Simulation summary

With r2SCAN-D4/SMD//B3LYP-D4 with no outer waters and a literature proton hydration energy, we obtain for the half-reaction [SnF₃(H₂O)₃]⁺(aq) + 2 e⁻ → [SnF₃]⁻(aq) + 3 H₂O (remark: the same calculation in ωB97M-V/SMD missed its lab check; the method's mean absolute error on like measurements is 0.26 V) a standard half-cell reduction potential versus SHE of 0.38 V.
Calculations on the aqueous half-reaction [MoO2F3(OH)]²⁻ + H⁺ + e⁻ ⇌ [MoOF3(OH)2]²⁻ with ωB97M-V/SMD//B3LYP-D4 with no outer waters (remark: this method missed its lab check; the method's mean absolute error on like measurements is 0.49 V) yield a standard half-cell reduction potential versus SHE of 0.30 V.
With PBE0-D3(BJ)/SMD//B3LYP-D4 with no outer waters, we obtain for the aqueous half-reaction [MoO2F2(OH)]⁻ + H⁺ + e⁻ ⇌ [MoOF2(OH)2]⁻ (remark: the same calculation in ωB97M-V/SMD missed its lab check; the method's mean absolute error on like measurements is 0.38 V) a standard half-cell reduction potential versus SHE of 0.21 V.
Calculations on the aqueous half-reaction [Cu(C2H3N3)(H2O)5]²⁺ + e⁻ ⇌ [Cu(C2H3N3)(H2O)2]⁺ + 3 H2O (ligand, in any protonation state: 1,2,3-triazole) with ωB97M-V/SMD//B3LYP-D4 with 12 explicit outer waters (remark: the method's mean absolute error on like measurements is 0.19 V) yield a standard half-cell reduction potential versus SHE of 0.27 V.